According to RPBE, a single Mo adatom on the Co(0001) surface alloy with 25 at.% Ir in the outermost layer (remark: functionals disagree on its spin; the added element's arrangement is assumed) has a shortest adatom–Co bond length at the global-minimum site of 2.23 Å, a height above the topmost atom of the clean surface at the most stable adsorption site of 1.67 Å, a net Bader charge at the lowest-energy adsorption site of 0.51 e and a size of the adatom's Hirshfeld spin moment at its lowest-energy binding site of 0.84 μB.

According to ωB97M-V//PBE0-D3(BJ), the gas-phase reaction P(NEt2)3 → PH(NEt2)2 + EtN=CHMe (remark: not checked against measurements) has a reaction enthalpy ΔHr at T = 298 K of 92.7 kJ/mol, a G(products) − G(reactants) at 298 K and 1 bar of 29 kJ/mol, a G(products) − G(reactants) at 500 K and 1 bar of -16 kJ/mol and a G(products) − G(reactants) at 700 K and 1 bar of -61 kJ/mol.

At the ωB97X-D3(BJ) level, gaseous InMe3(NCMe)⁺ (doublet, cation of: (acetonitrile)trimethylindium) shows a highest Hirshfeld spin population among the methyl ligands of 0.80 and a Hirshfeld spin population on the acetonitrile ligand of 0.00.

According to HSE06 hybrid DFT, oxygen occupying one selenium site in a single layer of 2H-WSe2 in vacuum with both in-plane lattice constants reduced by 2% (remark: not checked against measurements) has a formation energy of the neutral defect relative to gas-phase O2 and solid Se of -1.71 eV.

According to LC-ωPBE-D3(BJ)/SMD//B3LYP-D4 with no outer waters, the reaction [Cd(H2O)7]²⁺ + H3SiO4⁻ ⇌ [Cd(H3SiO4)(H2O)5]⁺ + 2 H2O in aqueous solution (ligand, in any protonation state: silicate) (remark: the same calculation in ωB97M-V/SMD missed its lab check; the method's mean absolute error on like measurements is 8.8 log units) has a decadic logarithm of the complexation constant at 25 °C of 10.4.

According to LAK on r²SCAN geometries, an O atom (bonded to 2 In and 1 Ga; 3.91 Å from the defect) at interstitial H (charge -1; as a hydroxyl; nearest metals In at 2.6 Å, In at 2.7 Å, In at 2.9 Å, In at 2.9 Å and Ga at 3.2 Å) in amorphous indium gallium zinc oxide with an atomic ratio of In:Ga:Zn = 3:2:1 (remark: such values missed their lab check; a learned potential made the glass; it may ionize in a larger cell; metals trap two of the electrons, and in HSE06 such forms are almost never as stable as charge +1) has a ¹⁷O quadrupole coupling C_Q (eQV_zz/h) of 4.58 MHz.

According to ωB97M-V//r²SCAN+rVV10, the reaction OH* + triazole → C2H2N3* + H2O (triazole = 1,2,4-triazole) on non-crystalline Al2O3 with 7.2 surface OH groups per square nanometer (lateral cell area: 1.11 nm²) (remark: r2SCAN+rVV10 missed its lab check on barriers; a lower path may exist; includes a surface proton's move; one patch of a glass that a learned potential made; other bonds change too; the slab has a lower form) has a reaction barrier from the adsorbed state of 1.01 eV.

At the r²SCAN+rVV10 level, MeCHO adsorbed on amorphous SiO2 with 4.1 Si-CH3 per nm² (coverage 0.69 per nm², reacted: C3H7O (with CH3 from the surface, on Si)) (remark: not checked against measurements; one small patch, and a learned potential made the glass; other products may be lower) shows a reactive adsorption energy relative to the gas-phase molecule (negative = exothermic) of -1.96 eV.

At the r2SCAN meta-GGA level, lanthanum-doped ZrO2, monoclinic P21/c polymorph, 12.5% cation-site substitution, 3.12% of O sites vacant as compensation (on a (001) polar-phase template at 0% epitaxial strain, in its own energetically favored orientation, one Zr28La4O62 quasirandom configuration) (remark: not checked against measurements) shows a shortest lattice parameter of the pseudocubic cell of 5.150 Å, an intermediate pseudocubic lattice parameter of 5.296 Å and a pseudocubic long-axis length of 5.399 Å.

At the r²SCAN-D4//ωB97X-D3(BJ) level, the gas-phase dissociative electron attachment e⁻ + Rh(acac) → Rh⁻ + acac (acac: acetylacetonato) (remark: not checked against measurements; a ground state's spin is unsure; an atom's spin-orbit lowering may be too small) shows a thermochemical onset at 0 K of 2.39 eV.

At the r2SCAN meta-GGA level, the Ti_Hf defect in ferroelectric orthorhombic hafnium(IV) oxide (spin-polarized, total moment 1 μB at charge state +1 and 0 μB at charge state 0) (remark: the same atoms are lower as another defect; one charge would lose its carrier to a band; from an extrapolated curve; such values missed their lab check) shows a relaxation energy in charge state +1, from the equilibrium geometry of charge state 0 of 0.91 eV and a SHR in charge state +1, from the geometry of charge state 0 of 28.

According to DFT-LDA, tetragonal (P42/nmc) HfO2 with Al on 12.5% of the cation sites and compensating vacancies on 3.12% of the O sites (clamped to the polar phase's (111) plane at -2% biaxial strain, in its own lowest orientation, one quasi-random Hf28Al4O62 cell) (remark: not checked against measurements; the tetragonal cell is distorted, and is tetragonal only on average) has an orientationally averaged ε∞ of 4.88.

According to r²SCAN+rVV10//rev-vdW-DF2, BF/Mo(111) (remark: the same calculation in rev-vdW-DF2 missed its lab check) has a ΔE_form with BH3, HF and H2 gases as the energy reference of -2.70 eV.

At the HSE06 on r²SCAN geometries level, an In atom (bonded to 5 O at 2.03 to 2.22 Å) in low-density non-crystalline InGaZnO4 (mass density 5.53 g/cm³) (defect-free, melt-quenched sample 1) (remark: such values missed their lab check, which had only other elements; a learned potential made the glass) shows a ¹¹⁵In quadrupolar coupling constant C_Q of 238 MHz.

According to r²SCAN-D4/SMD//B3LYP-D4, Si–O bond scission by aqueous HF in the presence of H3O⁺ for the SiH2(OH)–OSiH3 cluster model of hydrogen silsesquioxane (HSQ) (3 more waters included explicitly, 1 mol dm⁻³ etchant with its components already associated, proceeds associatively) (remark: this method missed its lab check) has a complexation free energy at 25 °C (reactant complex minus separated reactants) of 29.8 kJ/mol, a relative Gibbs free energy of TS1 (Si-F bond forming and 3 H transfers, 25 °C, separated reactants set to zero) of 56.8 kJ/mol, a G(first intermediate, adduct) − G(separated reactants) at 25 °C of 22.9 kJ/mol, a relative free energy at 25 °C of the adduct formed as the second intermediate, with the sum of the isolated reactants set to zero of 45.4 kJ/mol, a Gibbs free energy of the third intermediate (adduct) relative to the separated reactants at 25 °C of 33.0 kJ/mol and a Gibbs free energy of the product complex relative to the separated reactants at 25 °C of 17.9 kJ/mol.

At the optB88-vdW//rev-vdW-DF2 level, surface-bound SiCl2I2 on silicon-terminated TaSi2(10-12) (remark: the same calculation in rev-vdW-DF2 missed its lab check on binding energies) shows a harmonic Gibbs free energy of adsorption at 10 Pa and 200 °C of 0.67 eV, a harmonic Gibbs free energy of adsorption at 10 Pa and 300 °C of 0.94 eV and a harmonic Gibbs free energy of adsorption at 10 Pa and 400 °C of 1.19 eV.

According to r²SCAN+rVV10, atomic H adsorbed on GaN(10-10), with one NH2 on each top Ga and one H on each top N (at an adsorbate coverage of 1.01 per square nanometre) (remark: a self-trapped state could be lower; the gap nearly closes, so it's sensitive to the cell and method) has a Q_Bader(adsorbate), net of 0.44 e, an adsorbate-induced shift of the vacuum level of -0.66 eV and a magnitude of the net Hirshfeld spin moment on the adsorbate of 0.01 μB.

At the PBE0-D3(BJ) level, gaseous AsMe2(NCO) shows a dipole moment of the molecule, μ of 3.53 D, a HOMO level of -7.12 eV, a calculated H-L gap of 6.52 eV, an E_ZPVE of 229.5 kJ/mol, a S°(298 K) of 378 J/(mol K) and a harmonic IR peak position of the most intense band of 2342 cm^-1.

At the r²SCAN with HSE06 band edges level, the Cl_i defect in monoclinic ordered Sc0.125Al0.875N [Cm] (ordered alloy, at the chemical-potential limit that minimizes the defect formation energy, μ_Cl = -2.15 eV referenced to the element) (remark: a lower state may be missing; not converged with the cell's size; the host itself is unstable; the chemical potentials are unsure; an unsure finite-size correction; not checked against measurements) shows a formation energy at the VBM for charge state +5 of 2.62 eV and a formation energy at the VBM for charge state +4 of 2.46 eV.

According to transition-state theory on ωB97M(2)//PBE0-D3(BJ), the gas-phase reaction InH2(NHMe) → InH3 + HN=CH2 (remark: not checked against measurements) has a log10 of the high-pressure-limit unimolecular rate constant k∞ in s⁻¹ at 200 °C of -3.5, a log10 of the high-pressure-limit unimolecular rate constant k∞ in s⁻¹ at 300 °C of -0.7 and a log10 of the high-pressure-limit unimolecular rate constant k∞ in s⁻¹ at 400 °C of 1.4.

At the rev-vdW-DF2 level, *SiBrCl3 → *SiBrCl2 + *Cl on t-WSi2(112) (tetragonal phase, Si-terminated) (remark: a lower path, on which other bonds change too, may exist) shows a Si-Cl bond length in the transition state (breaking bond) of 2.59 Å, a rigid-slab imaginary frequency at the first-order saddle point, given as a positive number of 121 cm^-1, a net QTAIM charge on the adsorbate in the transition state of -0.64 e and a ΔZPE‡ (forward) of -0.05 eV.

According to r²SCAN+rVV10//rev-vdW-DF2, AlClI2(a) → AlI2(a) + Cl(a) on the Al-terminated (110) face of Al3Ta (remark: the same calculation in rev-vdW-DF2 missed its lab check; no saddle was found on the path; the top lies below the separated reactants or products) has a proposed-path barrier height above the adsorbed initial state of 0.38 eV and a barrier along the proposed path, relative to the gas-phase reactant of -2.30 eV.

According to r2SCAN meta-GGA, the (43-74) twin boundary of TaN in its WC-type structure (remark: not checked against measurements; a lower structure may exist) has a grain boundary energy of 3.272 J/m^2 and a grain boundary expansion (excess volume per unit area) of 0.53 Å.

At the HISS level, regular O site near the interface between amorphous InGa3Zn2O8 and amorphous Al2O3 on top of it (5.2 Å into the amorphous Al2O3 from interface 1, total charge +1, reaction: O-H → H on another O, sought towards the channel's middle) (remark: one path at one site in one model; the reactants have a lower arrangement; not checked against measurements) shows an energy barrier from the initial state to the transition state of 0.62 eV and an energy of the final state relative to the initial state of -0.51 eV.

According to HSE06 hybrid DFT, complex of one oxygen vacancy and 2 fluorine atoms near the a-HfO2/a-InGaZn4O7 interface (2.7 Å into the a-InGaZn4O7 from interface 1) (remark: one site in one model) has a net spin magnetic moment in charge state 0 of 0.00 μB.

According to CCSD(T)//ωB97X-D3(BJ), the gas-phase dissociative electron attachment e⁻ + RuF3(NH2) → RuF3 + NH2⁻ (remark: not checked against measurements; a ground state's spin is unsure) has a thermochemical onset at 0 K of 1.78 eV.

At the transition-state theory on optB88-vdW//r²SCAN+rVV10 level, the reaction HfCl4 → HfCl3* + Cl* at a full inhibitor layer of HCOOH (bound by HCOOH → CHO2* + ½ H2; 7.4 per nm²) on bare W(110) (1.48 nm² cell, gas at 10 Pa) (remark: not checked against measurements; the inhibitors move aside, over an unknown barrier; with estimated vibrations) shows an Arrhenius activation energy for reaction from the adsorbed state (250 °C) of 1.26 eV, a log10 of the forward rate constant from the adsorbed state (s⁻¹) at 250 °C of 1.0, a log10 of the backward rate constant (s⁻¹) at 250 °C of 6.5 and a lg(rf / s⁻¹) per site, reverse reaction excluded, T = 250 °C of 0.8.

At the harmonic transition-state theory on RPBE//rev-vdW-DF2 level, H loss from cyclo[C(CHCH)CHCHCHCH]* to the surface, giving cyclo[C(CHC)CHCHCHCH]* + H*, on Ru(10-11) shows a log10(k1/s⁻¹), forward step, T = 200 °C of 9.5, a log10(k1/s⁻¹), forward step, T = 300 °C of 10.2, a log10(k1/s⁻¹), forward step, T = 400 °C of 10.7 and a common logarithm of the rate constant of the back reaction in s⁻¹ per site, at 300 °C and unit coverages of 6.0.

At the DFT (PBEsol) level, wurtzite Al0.67Sc0.33N with Zn on 4.17% of the cation sites and Hf on 4.17% of the cation sites (stress-free, one quasi-random Al28Sc16Hf2Zn2N48 cell) (remark: the same calculation in HSE06 missed its lab check) shows a calculated Eg (counting any defect levels) of 2.79 eV.

At the r2SCAN meta-GGA level, the V_Si–B complex in orthorhombic titanium disilicide (TiSi2) [Fddd] (B with 3 Si and 3 Ti neighbors) (remark: not checked against measurements) shows an Eb of interstitial B to the vacancy (no ZPE, Eb > 0 for attraction) of 1.29 eV and an interstitial B–vacancy binding energy including zero-point energy (positive = attractive) of 1.31 eV.

At the HSE06 on r²SCAN geometries level, an In atom (bonded to 6 O at 2.18 to 2.31 Å) in amorphous indium gallium zinc oxide with an atomic ratio of In:Ga:Zn = 5:1:3 (defect-free, melt-quenched sample 3) (remark: such values missed their lab check, which had only other elements; a learned potential made the glass) shows a ¹¹⁵In quadrupolar coupling constant C_Q of -85 MHz.

According to r²SCAN+rVV10 on rescaled rev-vdW-DF2 geometries, Pt in place of one Ir atom 2.3 Å below the Al/Ir-terminated IrAl(110) surface (remark: the same calculation in rev-vdW-DF2 missed its lab check on pure metals) has a substitutional formation energy E_form (Pt supplied by solid platinum, Ir removed to solid iridium) of -0.07 eV and a segregation energy relative to the equivalent site 4.4 Å below the surface (negative if this site is favored) of -0.37 eV.